First-principles data

M-fergusonite LuNbO4, point defect Re(Lu), site fraction 1/4 by r2SCAN+D3(BJ)-ATM (remark: doubtful: the result may have an error that comes from the set-up or the analysis) -> largest spin moment on one atom 1.234 μB